Simulation summary

Q: What does DFT-PBE give for Ge2HfN4 (Pm, no. 6) (+4.5% equibiaxial strain in (010), other strain components zero) (remark: doubtful)?
A: The hole conductivity effective mass (directional harmonic mean) is 1.052 mₑ.

Q: What does DFT-r2SCAN give for TiZr2HfO8 (C222, no. 21) (remark: doubtful)?
A: The hole conductivity effective mass (directional harmonic mean) is 2.867 mₑ.

Q: What does DFT-PBE give for Ba2LaTaO6 (R-3) (+1.5% biaxial strain in the (0001) plane) (remark: doubtful)?
A: The hole conductivity effective mass (directional harmonic mean) is 2.421 mₑ.

Q: What does DFT (LDA) give for Zn4GeSi3N8 (P-4, no. 81) ((110) biaxial strain, ε = +0.8%) (remark: doubtful)?
A: The hole conductivity effective mass (directional harmonic mean) is 1.416 mₑ.

Task: estimate the DFT-PBE result for InAlO3 (R3).
Answer: hole conductivity effective mass (directional harmonic mean) 2.027 mₑ

Q: What does DFT-r2SCAN give for Rb2KNbO8 (I-42m) (remark: doubtful)?
A: The hole conductivity effective mass (directional harmonic mean) is 4.232 mₑ.

Task: estimate the PBEsol+D3(BJ) result for kyawthuite (BiSbO4) (C2/c) (remark: doubtful).
Answer: hole conductivity effective mass (directional harmonic mean) 2.093 mₑ

Task: estimate the DFT-PBEsol result for AlGaInSb3 (P1, no. 1) (P1-type order, 62% pairs of dissimilar atoms) (remark: doubtful: the gap is so narrow that the bands may be inverted).
Answer: hole conductivity effective mass (directional harmonic mean) 0.051 mₑ